DFT results

formula, space group, case, theory, remark, result
monoclinic ordered ZnSnAs1.5P0.5, C2, -, r2SCAN+rVV10 and r2SCAN, signs depend on the cell's orientation, piezoelectric charge coefficient d34 -0.5 pC/N; piezoelectric charge coefficient d36 -0.6 pC/N
orthorhombic PrSn2, Cmmm, -, r2SCAN meta-GGA, -, superconducting gap with the 4f electrons treated as nonmagnetic 0.071 meV; London penetration depth in the absence of 4f moments 54 nm; superconducting coherence length without 4f magnetic moments 1500 nm; phonon-enhanced Sommerfeld coefficient 4.1 mJ/(K² mol of formula units); density of states at the Fermi level for both spins 0.40 per eV per atom; free-carrier plasma frequency 4.4 eV
tetragonal Ag5(BF4)F4, I-4, -, r2SCAN meta-GGA, -, electronic dielectric constant 3.05; ionic dielectric constant 6.66; n 1.75; birefringence magnitude 0.014; electronic zero-frequency reflectivity R(0) 0.074; αe 19.9 Å³ per formula unit
monoclinic PtGeO4, C2/m, temperature: 300 K, r2SCAN+rVV10, -, cubic anharmonic force as a percentage of the harmonic force at classical thermal displacements 11; Γ_4ph as a percentage of Γ_total for heat-carrying phonons 3; percentage contribution of tunneling to thermal conductivity 0.00